{"compound": "Rb2CaH2F2", "space_group": "#139", "method": "r²SCAN+rVV10", "ΔEf [eV per atom]": -2.0}